Relaxed structures from a DFT study of interstitial Ga near the interface of amorphous SiO2 on amorphous InGaZnO4 (model 2)

They can include metastable forms and reference structures, such as a clean host or a free molecule. Learned potentials proposed many of the starting structures, and made any amorphous part.

A periodic cell (Ga21In20O150Si35Zn20, charge +1), relaxed in r2SCAN:
246
Lattice="11 0 0 0 11 0 0 0 26.7144" pbc="T T T"
In 8.305 5.433 0.021
O 3.912 9.075 0.085
O 6.049 1.395 0.334
Zn 8.06 1.477 0.347
O 7.286 3.576 0.47
Zn 10.633 3.243 0.578
Zn 5.355 10.607 0.559
O 6.787 6.733 0.701
Ga 0.126 8.72 0.686
O 6.804 9.32 0.776
O 10.151 10.27 0.903
Zn 2.898 7.716 1.211
Ga 2.448 10.753 1.254
O 9.884 7.696 1.536
O 9.344 2.22 1.682
Zn 2.253 2.752 1.668
O 4.023 6.293 1.71
O 1.603 9.206 1.83
O 4.124 10.98 1.948
O 0.754 4.126 2.022
O 8.964 5.205 2.057
O 1.5 1.047 2.165
In 8.478 9.158 2.221
Zn 10.799 6.145 2.33
Zn 10.476 0.717 2.392
In 5.797 6.644 2.597
In 7.909 3.376 2.738
O 1.536 6.835 2.852
O 3.442 3.383 2.969
In 2.921 5.339 3.28
O 7.516 7.612 3.44
O 8.915 10.802 3.398
O 6.562 2.013 3.477
Ga 4.568 10.226 3.557
O 6.772 5.051 3.675
Ga 1.652 8.503 3.702
Ga 8.523 5.959 3.816
O 3.544 8.708 3.789
O 6.371 10.123 3.817
Zn 4.73 2.374 3.986
In 0.143 3.562 3.95
Zn 1.869 0.826 4.348
O 0.088 1.575 4.277
O 9.169 3.987 4.419
O 4.495 6.266 4.444
O 10.161 6.552 4.377
Ga 7.312 0.631 4.46
O 3.83 0.606 4.55
O 0.898 9.953 4.605
O 1.589 4.652 5.112
Zn 10.025 10.954 5.128
Zn 6.919 8.637 5.152
Ga 5.747 5.109 5.356
Ga 3.747 7.707 5.517
O 8.628 1.263 5.642
O 4.556 3.629 5.571
O 1.802 7.716 5.556
O 5.074 8.986 6.017
O 8.451 9.484 6.01
O 6.678 6.703 6.126
Ga 2.787 3.599 6.173
In 0.241 6.298 6.173
O 6.194 0.913 6.276
O 2.311 1.8 6.264
In 9.031 3.189 6.429
O 7.041 4.181 6.422
Ga 1.089 9.45 6.475
In 4.325 0.031 6.552
O 10.986 10.932 6.919
O 9.554 5.269 7.12
O 4.005 6.627 7.051
Zn 7.883 0.371 7.32
Zn 6.16 2.647 7.295
Ga 7.752 5.755 7.329
O 2.705 9.823 7.253
Ga 0.866 1.451 7.423
O 10.892 3.003 7.413
O 10.889 8.269 7.443
Zn 5.606 7.692 7.53
Ga 9.07 8.798 7.571
O 2.826 4.082 7.929
O 8.057 2.244 8.14
O 1.078 6.048 8.205
Ga 2.985 5.927 8.39
O 8.206 7.373 8.351
O 4.404 0.593 8.602
Zn 0.04 4.447 8.725
O 8.381 10.093 8.75
Zn 3.337 2.46 8.885
O 5.412 3.026 9.021
O 1.659 1.398 9.085
O 7.199 5.212 9.069
O 5.422 8.714 9.066
Ga 0.674 7.779 9.238
In 3.537 9.677 9.186
O 2.584 7.707 9.546
Ga 8.609 2.668 9.828
O 4.191 5.73 9.822
Ga 8.721 6.141 9.819
Ga 5.667 4.61 9.932
O 0.514 9.545 10.019
Zn 9.835 10.536 10.009
O 9.97 1.47 10.157
O 9.497 4.351 10.161
O 10.331 7.041 10.234
In 7.025 8.91 10.326
In 5.274 1.311 10.45
Ga 0.699 1.955 10.529
O 1.044 3.786 10.813
O 3.68 2.601 10.855
O 7.364 2.123 11.107
Ga 3.721 7.053 11.142
O 3.501 10.563 11.066
O 7.89 7.089 11.18
O 6.102 10.598 11.317
O 8.735 9.709 11.505
Ga 2.738 3.886 11.66
In 1.573 10.091 11.734
O 5.924 4.708 11.759
Zn 10.585 4.637 11.927
O 5.322 7.844 11.871
O 0.923 1.078 12.11
O 2.995 5.654 12.235
In 9.675 7.921 12.243
O 2.717 8.236 12.274
In 7.641 0.366 12.448
Zn 6.953 3.363 12.679
O 10.793 6.273 12.846
In 6.712 6.382 12.777
In 4.399 9.616 12.776
Zn 1.484 7.003 13.162
O 0.311 9.052 13.279
O 2.606 3.389 13.431
O 6.206 1.814 13.487
O 8.114 4.71 13.528
O 10.371 3.431 13.615
O 8.187 7.564 13.823
O 2.462 10.462 13.795
O 9.003 0.692 13.853
In 0.983 2.068 13.915
O 5.637 10.452 14.182
In 3.494 5.044 14.259
O 5.303 6.196 14.401
Si 1.151 9.829 14.47
Si 9.206 4.075 14.578
Si 5.646 0.965 14.759
O 0.196 0.052 14.994
O 2.19 6.466 15.069
Si 9.553 10.958 15.148
O 4.192 1.509 15.241
O 9.013 9.463 15.349
O 8.331 3.014 15.444
Si 8.181 8.091 15.352
O 4.036 8.223 15.565
O 9.89 5.005 15.741
Si 5.318 7.234 15.682
O 1.436 8.876 15.734
O 1.687 2.442 15.76
O 6.609 8.161 15.768
O 6.637 1.119 16.047
Si 2.539 7.742 16.023
Si 3.216 2.394 16.153
O 3.923 3.972 16.152
O 9.229 0.768 16.499
Si 8.018 1.833 16.497
O 8.834 7.194 16.507
O 5.122 6.232 16.941
Si 9.436 5.819 17.07
Si 4.702 4.748 17.41
O 2.591 7.509 17.606
O 3.254 1.951 17.698
O 5.981 3.902 17.823
O 8.331 5.024 17.944
O 8.001 2.384 18.015
O 10.616 6.204 18.113
O 0.812 0.835 18.415
Si 7.446 3.806 18.514
O 3.699 4.839 18.647
Si 2.098 1.797 18.808
O 1.483 3.227 19.247
Si 2.617 7.946 19.161
O 9.906 9.852 19.225
O 3.044 9.484 19.411
Si 10.921 0.094 19.555
Si 10.894 6.592 19.667
O 1.165 7.579 19.75
O 2.93 1.091 20.018
O 3.692 7.082 19.983
O 7.369 3.827 20.123
Si 3.852 5.495 20.127
O 10.048 1.162 20.436
O 9.706 7.468 20.367
O 0.171 5.197 20.472
Si 9.338 9.035 20.549
Si 2.602 10.588 20.521
Si 1.317 4.055 20.624
O 1.006 10.483 20.602
O 5.313 5.3 20.713
O 7.745 9.18 20.872
O 2.706 4.801 21.023
Si 6.535 4.483 21.343
O 1.035 2.934 21.756
O 9.904 9.929 21.842
Si 9.592 0.563 21.877
O 3.177 10.38 21.998
O 7.985 0.594 22.081
O 5.708 10.241 22.086
O 7.444 5.517 22.16
Si 7.293 10.101 22.155
O 5.903 3.351 22.301
Si 4.434 10.745 22.924
O 10.336 1.399 23.063
O 4.585 1.313 23.246
Si 0.685 2.329 23.189
O 9.621 4.832 23.428
O 8.998 7.301 23.378
Si 8.319 5.813 23.475
Si 5.167 2.766 23.589
O 7.693 9.518 23.621
O 1.76 1.392 23.979
O 3.906 3.675 24.143
O 0.655 3.574 24.22
Si 8.854 8.604 24.312
O 4.295 9.979 24.331
O 0.722 6.204 24.352
Si 10.782 4.88 24.528
O 3.061 7.639 24.654
O 10.168 9.432 24.745
O 6.223 2.72 24.821
O 7.53 5.561 24.839
Si 1.916 6.7 25.314
O 5.664 8.005 25.311
Si 4.174 8.669 25.253
Si 1.664 1.433 25.608
In 9.594 0.187 25.68
Si 3.442 3.967 25.664
O 8.263 8.066 25.755
O 2.663 5.348 25.862
O 0.156 1.687 26.133
O 10.231 4.761 26.073
O 2.286 0.096 26.197
O 2.489 2.745 26.268
Si 6.01 2.893 26.42
Si 6.804 8.04 26.449
O 1.306 7.488 26.595
O 4.715 3.837 26.661

A periodic cell (Ga21In20O150Si35Zn20, charge +3), relaxed in r2SCAN:
246
Lattice="11 0 0 0 11 0 0 0 26.7144" pbc="T T T"
O 4.826 3.541 0.039
O 3.888 9.15 0.042
O 6.38 1.223 0.469
Zn 5.336 10.558 0.51
Zn 10.48 3.262 0.629
O 7.331 3.636 0.57
O 10.305 10.266 0.592
O 6.897 6.802 0.723
Ga 0.232 8.672 0.682
O 6.85 9.345 0.781
Zn 2.958 7.742 1.24
Ga 2.47 10.776 1.202
O 9.964 7.692 1.509
O 9.309 2.155 1.714
Zn 2.195 2.817 1.654
O 4.063 6.299 1.697
Zn 7.711 0.873 1.844
O 1.636 9.239 1.824
O 4.144 0.026 1.913
O 0.671 4.103 2.035
O 1.516 1.073 2.103
O 8.979 5.282 2.075
In 8.488 8.95 2.211
Zn 10.578 0.719 2.322
Zn 10.83 6.112 2.364
In 5.824 6.621 2.593
In 7.948 3.492 2.715
O 1.563 6.861 2.829
O 3.443 3.454 2.877
O 8.905 10.789 2.984
In 2.944 5.384 3.319
O 6.593 2.002 3.377
O 7.494 7.617 3.49
Ga 4.558 10.276 3.553
O 6.788 5.068 3.708
Ga 1.651 8.514 3.716
O 3.545 8.761 3.773
Zn 4.685 2.442 3.901
Ga 8.544 5.971 3.894
O 6.375 10.269 3.867
In 0.153 3.531 3.997
O 0.051 1.526 4.237
Zn 1.843 0.813 4.394
O 9.179 4.013 4.431
O 4.509 6.335 4.434
O 10.188 6.598 4.372
O 3.833 0.673 4.528
O 0.847 9.96 4.584
Ga 7.026 0.796 4.75
O 1.598 4.656 5.088
Zn 9.941 10.955 5.111
Zn 6.91 8.702 5.176
Ga 5.717 5.168 5.383
O 4.522 3.678 5.48
O 1.812 7.74 5.541
Ga 3.753 7.77 5.53
O 8.573 1.289 5.624
O 8.551 9.482 5.89
O 5.067 9.074 6.01
O 6.665 6.764 6.117
Ga 2.787 3.618 6.176
In 0.232 6.331 6.205
O 2.295 1.81 6.252
O 6.114 1.027 6.385
O 7 4.226 6.433
In 9.025 3.273 6.459
Ga 1.05 9.486 6.476
In 4.223 0.12 6.586
O 10.957 10.985 6.885
O 4.024 6.656 7.035
O 9.508 5.332 7.059
O 2.672 9.842 7.248
Ga 7.728 5.825 7.339
Zn 7.955 0.499 7.432
Ga 0.834 1.489 7.432
Zn 6.161 2.762 7.42
O 10.913 3.077 7.38
O 10.885 8.295 7.432
Zn 5.601 7.755 7.541
Ga 9.062 8.839 7.534
O 2.861 4.118 7.916
O 8.065 2.338 8.155
O 1.076 6.058 8.201
O 8.186 7.432 8.338
Ga 2.991 5.981 8.389
O 4.355 0.639 8.625
O 8.405 10.141 8.694
Zn 0.133 4.429 8.827
Zn 3.319 2.506 8.921
O 1.639 1.442 9.074
O 5.39 3.058 9.111
O 7.183 5.256 9.066
O 5.403 8.779 9.062
Ga 0.664 7.816 9.25
In 3.504 9.713 9.21
O 2.571 7.732 9.525
O 4.193 5.78 9.82
Ga 8.715 6.173 9.822
Ga 8.609 2.704 9.881
Ga 5.667 4.666 9.972
O 0.518 9.585 10.012
Zn 9.811 10.538 10.031
O 9.969 1.484 10.11
O 9.488 4.383 10.162
O 10.311 7.081 10.221
In 6.942 8.884 10.41
In 5.205 1.323 10.528
Ga 0.69 1.956 10.546
O 1.015 3.81 10.773
O 3.602 2.602 10.885
O 7.358 2.137 11.124
O 3.48 10.593 11.09
Ga 3.709 7.07 11.161
O 7.87 7.079 11.196
O 6.073 10.617 11.335
O 8.696 9.709 11.488
Ga 2.695 3.917 11.682
O 5.901 4.727 11.789
In 1.548 10.107 11.761
O 5.318 7.873 11.871
Zn 10.553 4.644 11.952
O 0.891 1.092 12.126
O 2.983 5.675 12.243
In 9.646 7.934 12.265
O 2.7 8.252 12.269
In 7.609 0.371 12.471
Zn 6.936 3.374 12.702
O 10.781 6.292 12.83
In 6.695 6.386 12.82
In 4.358 9.625 12.821
Zn 1.462 7.03 13.192
O 0.296 9.053 13.297
O 2.528 3.429 13.443
O 6.169 1.822 13.474
O 8.095 4.726 13.533
O 10.336 3.431 13.601
O 8.156 7.589 13.831
O 2.44 10.46 13.812
O 8.989 0.682 13.852
In 0.941 2.075 13.946
O 5.625 10.464 14.188
In 3.452 5.061 14.29
O 5.261 6.22 14.416
Si 1.128 9.834 14.498
Si 9.185 4.081 14.582
Si 5.618 0.98 14.762
O 0.174 0.064 15
O 2.155 6.493 15.085
O 4.161 1.527 15.221
Si 9.53 10.957 15.158
O 8.314 3.019 15.444
Si 8.148 8.1 15.369
O 8.998 9.461 15.365
O 3.999 8.249 15.582
O 9.887 5.013 15.725
Si 5.278 7.256 15.704
O 1.664 2.451 15.78
O 6.576 8.175 15.78
O 1.403 8.893 15.77
O 6.609 1.139 16.044
Si 2.508 7.759 16.058
Si 3.196 2.4 16.159
O 3.895 3.981 16.165
O 9.202 0.771 16.501
Si 7.996 1.839 16.499
O 8.79 7.18 16.508
O 5.055 6.256 16.959
Si 9.444 5.825 17.059
Si 4.693 4.753 17.417
O 2.571 7.512 17.639
O 3.251 1.932 17.695
O 6.016 3.944 17.754
O 7.988 2.38 18.018
O 8.388 5.012 17.977
O 10.649 6.246 18.058
O 0.792 0.821 18.381
Si 7.449 3.814 18.496
O 3.734 4.769 18.692
Si 2.075 1.783 18.782
O 1.438 3.211 19.2
Si 2.622 7.904 19.206
O 9.86 9.875 19.16
Si 10.896 0.09 19.514
O 3.053 9.437 19.487
Si 10.869 6.591 19.629
O 1.17 7.528 19.801
O 2.881 1.078 20.012
O 3.706 7.017 20
O 7.311 3.821 20.1
Si 3.808 5.426 20.174
O 9.661 7.475 20.287
O 10.041 1.164 20.425
O 0.063 5.168 20.415
Si 9.277 9.034 20.454
Si 2.558 10.579 20.527
Si 1.219 4.042 20.563
O 0.961 10.454 20.569
O 7.681 9.197 20.773
O 5.189 5.14 20.901
O 2.585 4.786 21.013
Si 6.526 4.41 21.374
O 0.903 2.905 21.69
Si 9.546 0.532 21.827
O 9.831 9.906 21.771
O 7.942 0.602 22.027
Si 7.216 10.121 22.039
O 5.633 10.277 21.966
O 3.093 10.441 22.038
O 7.435 5.488 22.135
O 6.117 3.236 22.407
Si 4.41 10.755 22.89
O 10.312 1.297 23.099
Si 0.637 2.319 23.13
O 4.618 1.294 23.313
O 8.913 7.303 23.281
O 9.633 4.872 23.44
Si 8.295 5.803 23.442
O 7.579 9.536 23.528
Si 5.336 2.679 23.674
O 1.735 1.402 23.938
O 0.627 3.546 24.177
O 4.127 3.659 24.224
Si 8.748 8.617 24.165
O 4.33 9.955 24.289
O 0.815 6.13 24.413
O 10.151 9.382 24.407
Si 10.796 4.868 24.532
O 3.101 7.616 24.648
O 7.521 5.585 24.827
O 6.382 2.508 24.922
Si 4.191 8.669 25.225
Si 2.029 6.624 25.346
In 10.296 0.047 25.415
O 5.67 8.002 25.355
Si 1.69 1.55 25.558
Si 3.629 3.922 25.73
O 8.282 8.176 25.681
O 2.874 5.329 25.899
O 0.119 1.797 26.039
O 2.132 0.132 26.146
O 10.228 4.742 26.073
O 2.5 2.794 26.25
Si 6.855 8.078 26.431
Si 6.233 2.722 26.524
O 1.403 7.43 26.617
In 8.306 5.425 26.708

A periodic cell (Ga21In20O150Si35Zn20, charge +1), relaxed in r2SCAN:
246
Lattice="11 0 0 0 11 0 0 0 26.7144" pbc="T T T"
O 4.773 3.572 0.006
O 3.933 9.013 0.092
Ga 0.015 8.79 0.313
O 6.219 1.258 0.519
Zn 10.492 3.202 0.533
O 7.294 3.632 0.575
O 6.623 6.682 0.649
Zn 5.292 10.52 0.554
O 6.81 9.295 0.749
O 10.057 10.327 1.005
Zn 2.806 7.733 1.211
O 9.929 7.697 1.338
Ga 2.348 10.725 1.272
Zn 2.228 2.784 1.59
Zn 7.74 1.004 1.691
O 3.943 6.328 1.735
O 1.468 9.17 1.726
O 9.321 2.265 1.804
Zn 10.908 6.088 1.819
O 0.693 4.136 1.899
O 4.047 10.977 1.905
O 8.971 5.348 2.034
In 8.576 9.103 2.138
O 1.496 1.08 2.186
Zn 10.516 0.741 2.377
In 5.745 6.7 2.574
In 7.917 3.58 2.752
O 1.376 6.787 2.904
O 3.326 3.426 2.968
O 8.604 10.957 3.177
In 2.874 5.401 3.316
O 6.563 2.074 3.369
O 7.47 7.724 3.364
Ga 4.437 10.259 3.547
Ga 1.455 8.505 3.638
O 6.782 5.177 3.681
Ga 8.584 6.143 3.778
O 3.369 8.777 3.767
Zn 4.686 2.453 3.91
In 0.137 3.603 3.854
O 6.223 10.22 3.856
Zn 1.816 0.879 4.328
O 0.032 1.621 4.26
O 9.227 4.168 4.419
O 4.46 6.366 4.429
O 3.77 0.695 4.508
Ga 7.141 0.716 4.548
O 0.729 9.992 4.541
O 9.948 6.954 4.617
Zn 9.952 0.06 5.117
O 1.534 4.689 5.087
Zn 6.862 8.72 5.102
Ga 5.718 5.21 5.333
O 4.522 3.713 5.5
O 1.71 7.793 5.541
Ga 3.646 7.799 5.489
O 8.566 1.366 5.583
O 4.981 9.072 5.985
O 8.382 9.63 5.972
Ga 2.755 3.656 6.14
O 6.63 6.805 6.114
In 0.159 6.373 6.18
O 6.127 1.015 6.257
O 2.291 1.85 6.256
In 9.021 3.288 6.402
O 7.01 4.267 6.387
Ga 1.009 9.502 6.43
In 4.237 0.126 6.522
O 10.934 0.009 6.889
O 3.934 6.704 7.012
O 9.505 5.315 7.187
O 2.622 9.908 7.22
Zn 7.863 0.467 7.314
Zn 6.138 2.752 7.287
Ga 7.708 5.848 7.309
Ga 0.837 1.507 7.413
O 10.867 3.059 7.398
Zn 5.528 7.778 7.489
O 10.828 8.353 7.45
Ga 9.011 8.88 7.52
O 2.817 4.144 7.892
O 8.033 2.323 8.106
O 1.035 6.103 8.183
O 8.159 7.463 8.332
Ga 2.941 5.991 8.363
O 4.364 0.649 8.573
Zn 10.986 4.508 8.714
O 8.34 10.168 8.72
Zn 3.304 2.528 8.869
O 5.385 3.08 9.01
O 7.154 5.288 9.043
O 5.368 8.771 9.045
O 1.633 1.452 9.072
In 3.48 9.736 9.149
Ga 0.63 7.841 9.218
O 2.543 7.762 9.517
Ga 8.579 2.715 9.809
O 4.157 5.786 9.792
Ga 8.688 6.191 9.791
Ga 5.635 4.67 9.916
O 0.482 9.599 10.014
Zn 9.8 10.578 9.988
O 9.94 1.514 10.13
O 9.451 4.396 10.159
O 10.297 7.083 10.212
In 6.989 8.942 10.292
In 5.233 1.347 10.43
Ga 0.666 1.999 10.516
O 3.651 2.653 10.835
O 1.009 3.829 10.8
O 3.472 10.614 11.038
O 7.333 2.156 11.079
Ga 3.696 7.098 11.117
O 7.862 7.129 11.163
O 6.073 10.635 11.29
O 8.704 9.74 11.475
Ga 2.702 3.931 11.646
O 5.905 4.749 11.742
In 1.549 10.133 11.725
Zn 10.545 4.672 11.918
O 5.301 7.88 11.851
O 0.894 1.117 12.095
O 2.98 5.695 12.218
In 9.65 7.958 12.225
O 2.696 8.279 12.244
In 7.617 0.396 12.423
Zn 6.937 3.399 12.655
In 4.384 9.659 12.742
O 10.771 6.311 12.823
In 6.691 6.42 12.764
Zn 1.466 7.038 13.136
O 0.3 9.075 13.274
O 2.579 3.427 13.415
O 6.209 1.844 13.469
O 8.095 4.735 13.526
O 10.349 3.457 13.6
O 8.987 0.687 13.831
O 8.174 7.583 13.816
O 2.45 10.492 13.778
In 0.962 2.099 13.904
In 3.482 5.073 14.244
O 5.626 10.481 14.156
O 5.293 6.216 14.396
Si 1.145 9.853 14.463
Si 9.189 4.096 14.573
Si 5.639 0.993 14.737
O 0.185 0.074 14.981
O 2.175 6.499 15.032
Si 9.542 10.963 15.13
O 4.182 1.548 15.193
O 9.018 9.464 15.343
O 8.324 3.025 15.435
Si 8.18 8.097 15.35
O 4.033 8.24 15.57
O 1.676 2.466 15.746
O 9.886 5.015 15.738
Si 5.312 7.248 15.684
O 1.441 8.906 15.731
O 6.609 8.168 15.773
O 6.62 1.141 16.033
Si 2.531 7.756 16.008
Si 3.207 2.412 16.127
O 3.907 3.993 16.147
O 9.211 0.77 16.479
Si 8.009 1.842 16.484
O 8.835 7.199 16.505
O 5.108 6.243 16.941
Si 9.449 5.83 17.074
Si 4.721 4.746 17.398
O 2.576 7.465 17.581
O 3.266 1.927 17.656
O 6.024 3.911 17.751
O 8.013 2.383 18.006
O 8.361 5.028 17.965
O 10.633 6.219 18.114
O 0.857 0.779 18.442
Si 7.46 3.807 18.5
O 3.776 4.779 18.684
Si 2.147 1.752 18.799
Si 2.668 7.889 19.138
O 1.538 3.172 19.264
O 9.993 9.778 19.309
O 3.072 9.437 19.356
Si 10.993 0.043 19.608
Si 10.948 6.536 19.679
O 1.248 7.486 19.777
O 3.786 7.048 19.932
O 3.03 1.048 19.972
O 7.346 3.814 20.105
Si 3.897 5.462 20.154
O 0.177 5.115 20.445
O 10.088 1.107 20.459
O 9.809 7.408 20.451
Si 2.706 10.55 20.485
Si 1.351 4.011 20.631
Si 9.451 8.97 20.65
O 1.112 10.478 20.651
O 5.301 5.228 20.851
O 2.705 4.815 21.022
O 7.871 9.051 21.046
Si 6.604 4.47 21.385
O 1.104 2.906 21.785
Si 9.639 0.53 21.91
O 10.029 9.908 21.911
O 3.391 10.314 21.904
O 8.032 0.498 22.135
O 7.56 5.555 22.087
Si 7.461 9.97 22.342
O 6.137 3.341 22.439
O 5.874 9.959 22.403
Si 4.543 10.655 22.962
O 10.344 1.417 23.064
O 4.79 1.227 23.174
Si 0.712 2.292 23.205
O 9.671 4.75 23.41
Si 8.384 5.752 23.456
O 9.142 7.213 23.506
Si 5.356 2.653 23.653
O 8.047 9.51 23.8
O 1.747 1.315 23.999
O 4.057 3.515 24.183
O 0.679 3.505 24.271
O 0.814 6.092 24.349
O 4.144 9.995 24.377
Si 10.811 4.825 24.534
Si 9.043 8.453 24.531
O 3.096 7.544 24.688
O 7.511 5.445 24.756
O 6.35 2.502 24.932
O 5.691 8.081 25.226
Si 4.155 8.642 25.247
O 10.357 9.112 25.219
Si 1.999 6.546 25.347
Si 1.58 1.349 25.624
Si 3.543 3.789 25.689
In 9.245 0.416 25.843
O 2.787 5.196 25.847
O 8.239 7.854 25.834
O 10.203 4.78 26.069
O 0.096 1.683 26.176
O 2.108 10.968 26.212
O 2.508 2.611 26.262
Si 6.747 8.011 26.441
Si 6.172 2.738 26.531
O 1.321 7.286 26.626
In 8.229 5.457 26.679

A periodic cell (Ga21In20O150Si35Zn20, charge +2, net moment 1 μB), relaxed in r2SCAN:
246
Lattice="11 0 0 0 11 0 0 0 26.7144" pbc="T T T"
In 8.288 5.404 0.019
O 3.895 9.09 0.087
O 6.182 1.276 0.25
O 7.298 3.544 0.496
Zn 5.321 10.539 0.546
Zn 10.629 3.279 0.6
Zn 8.029 1.251 0.695
O 6.84 6.77 0.723
Ga 0.132 8.719 0.712
O 6.857 9.357 0.774
O 10.16 10.306 0.819
Zn 2.894 7.709 1.235
Ga 2.453 10.76 1.242
O 9.889 7.744 1.598
O 9.362 2.166 1.66
Zn 2.251 2.763 1.686
O 4.04 6.286 1.697
O 1.591 9.229 1.833
O 4.132 0.013 1.935
O 0.737 4.115 2.039
O 1.502 1.054 2.144
O 8.974 5.198 2.052
In 8.439 9.124 2.31
Zn 10.537 0.707 2.441
Zn 10.803 6.156 2.357
In 5.805 6.625 2.602
In 7.916 3.389 2.747
O 1.557 6.85 2.833
O 3.46 3.4 2.955
In 2.936 5.35 3.292
O 8.942 10.822 3.349
O 6.57 1.986 3.42
O 7.512 7.584 3.479
Ga 4.584 10.238 3.548
O 6.778 5.038 3.682
Ga 1.661 8.512 3.712
Ga 8.534 5.935 3.842
O 3.556 8.721 3.765
O 6.398 10.126 3.801
Zn 4.74 2.387 3.979
In 0.168 3.577 3.996
O 0.106 1.582 4.277
Zn 1.885 0.831 4.398
O 9.173 3.972 4.41
O 4.508 6.28 4.438
O 10.187 6.522 4.368
O 3.854 0.614 4.548
Ga 7.282 0.651 4.506
O 0.903 9.964 4.605
O 1.618 4.669 5.112
Zn 10.016 10.942 5.139
Zn 6.919 8.634 5.184
Ga 5.746 5.118 5.371
O 1.813 7.723 5.543
Ga 3.755 7.718 5.516
O 8.64 1.273 5.636
O 4.56 3.635 5.559
O 5.083 8.997 6.006
O 8.495 9.47 5.971
O 6.672 6.707 6.132
Ga 2.8 3.609 6.186
In 0.245 6.31 6.199
O 6.211 0.92 6.261
O 2.316 1.81 6.256
In 9.046 3.208 6.448
O 7.044 4.182 6.417
Ga 1.095 9.461 6.483
In 4.339 0.035 6.56
O 10.996 10.947 6.915
O 4.01 6.625 7.037
O 9.546 5.282 7.072
O 2.719 9.824 7.245
Zn 7.912 0.402 7.345
Zn 6.175 2.659 7.313
Ga 7.757 5.765 7.331
Ga 0.872 1.464 7.429
O 10.919 3.031 7.409
O 10.901 8.275 7.435
Zn 5.601 7.689 7.544
Ga 9.076 8.803 7.564
O 2.832 4.094 7.937
O 8.067 2.261 8.143
O 1.083 6.05 8.211
O 8.215 7.378 8.341
Ga 2.993 5.948 8.395
O 4.418 0.604 8.597
O 8.394 10.102 8.729
Zn 0.128 4.417 8.795
Zn 3.352 2.47 8.892
O 5.416 3.034 9.026
O 1.675 1.404 9.08
O 7.212 5.212 9.064
O 5.428 8.74 9.053
Ga 0.681 7.791 9.247
In 3.537 9.692 9.193
O 2.591 7.713 9.535
Ga 8.619 2.675 9.841
O 4.214 5.754 9.811
Ga 8.732 6.144 9.819
Ga 5.679 4.62 9.934
O 0.524 9.56 10.011
Zn 9.83 10.533 10.018
O 9.985 1.471 10.128
O 9.508 4.355 10.16
O 10.332 7.055 10.229
In 7.005 8.898 10.353
In 5.276 1.319 10.467
Ga 0.709 1.945 10.53
O 1.046 3.79 10.78
O 3.679 2.606 10.857
O 7.37 2.122 11.107
Ga 3.732 7.056 11.146
O 3.501 10.575 11.069
O 7.892 7.081 11.178
O 6.098 10.602 11.318
O 8.727 9.706 11.5
Ga 2.736 3.892 11.66
In 1.573 10.092 11.74
O 5.926 4.709 11.757
Zn 10.58 4.632 11.935
O 5.333 7.857 11.863
O 0.923 1.08 12.112
O 3.003 5.656 12.228
In 9.672 7.92 12.25
O 2.722 8.238 12.267
In 7.628 0.359 12.464
Zn 6.954 3.364 12.682
O 10.8 6.275 12.834
In 6.713 6.378 12.784
In 4.393 9.62 12.787
Zn 1.486 7.011 13.168
O 0.314 9.049 13.279
O 2.58 3.399 13.425
O 6.194 1.819 13.48
O 8.116 4.715 13.517
O 10.366 3.433 13.607
O 9.011 0.704 13.842
O 8.183 7.568 13.82
O 2.462 10.457 13.796
In 0.971 2.067 13.922
O 5.645 10.458 14.177
In 3.482 5.044 14.265
O 5.292 6.199 14.395
Si 1.149 9.828 14.474
Si 9.203 4.08 14.573
Si 5.64 0.971 14.759
O 0.194 0.054 14.989
O 2.185 6.473 15.069
Si 9.549 10.967 15.142
O 4.183 1.506 15.239
Si 8.175 8.099 15.349
O 8.997 9.476 15.333
O 8.324 3.02 15.434
O 4.03 8.228 15.565
O 9.886 5.012 15.731
Si 5.309 7.235 15.681
O 1.43 8.879 15.741
O 1.681 2.442 15.762
O 6.605 8.156 15.767
O 6.633 1.128 16.043
Si 2.534 7.746 16.03
Si 3.209 2.39 16.156
O 3.914 3.968 16.152
O 9.226 0.778 16.492
Si 8.015 1.841 16.492
O 8.845 7.21 16.5
O 5.106 6.231 16.937
Si 9.431 5.827 17.059
Si 4.69 4.748 17.411
O 2.586 7.514 17.613
O 3.244 1.945 17.7
O 5.969 3.904 17.826
O 8.315 5.038 17.926
O 8 2.396 18.008
O 10.611 6.2 18.105
O 0.792 0.835 18.408
Si 7.439 3.817 18.502
O 3.684 4.835 18.647
Si 2.079 1.796 18.802
O 1.458 3.226 19.233
Si 2.603 7.943 19.17
O 9.875 9.864 19.209
O 3.031 9.479 19.432
Si 10.898 0.098 19.544
Si 10.875 6.595 19.657
O 1.145 7.582 19.751
O 2.899 1.093 20.024
O 3.668 7.071 19.997
O 7.368 3.842 20.113
Si 3.827 5.483 20.13
O 9.678 7.471 20.346
O 10.029 1.167 20.436
O 0.144 5.2 20.468
Si 9.305 9.036 20.521
Si 2.571 10.59 20.525
Si 1.285 4.054 20.607
O 0.975 10.48 20.597
O 5.282 5.277 20.731
O 7.709 9.183 20.847
O 2.676 4.784 21.022
Si 6.52 4.471 21.334
O 0.982 2.926 21.735
O 9.861 9.925 21.826
Si 9.557 0.557 21.862
O 3.131 10.397 22.015
O 7.95 0.599 22.067
Si 7.25 10.108 22.119
O 5.666 10.243 22.055
O 7.416 5.503 22.171
O 5.914 3.317 22.288
Si 4.407 10.738 22.919
O 10.297 1.379 23.079
Si 0.65 2.325 23.167
O 4.582 1.296 23.283
O 8.962 7.309 23.346
O 9.609 4.851 23.438
Si 8.297 5.817 23.471
Si 5.193 2.744 23.585
O 7.639 9.533 23.6
O 1.728 1.387 23.961
O 0.633 3.564 24.206
O 3.947 3.661 24.164
Si 8.815 8.622 24.255
O 4.285 9.957 24.325
O 0.746 6.18 24.38
Si 10.777 4.878 24.528
O 10.147 9.463 24.622
O 3.08 7.606 24.687
O 6.283 2.692 24.798
O 7.518 5.584 24.848
Si 1.939 6.665 25.348
O 5.679 8.025 25.35
Si 4.18 8.658 25.259
In 9.758 0.176 25.63
Si 1.644 1.446 25.585
Si 3.472 3.928 25.683
O 8.292 8.111 25.733
O 2.708 5.32 25.897
O 0.111 1.726 26.087
O 10.221 4.753 26.073
O 2.204 0.087 26.186
O 2.456 2.739 26.263
Si 6.086 2.824 26.397
Si 6.849 8.063 26.454
O 1.306 7.47 26.615
O 4.736 3.682 26.678
